Q: What does r2SCAN+D3(BJ) give for C18H8N4O2 (space group C2/m, monoclinic) (+2% uniaxial strain along [100]) (remark: doubtful)?
A: The hole mass (harmonic mean over directions) is 1.920 m_e.

Task: estimate the PBEsol result for Sr4RaO5 (space group C2/m, monoclinic).
Answer: hole mass (harmonic mean over directions) 1.843 m_e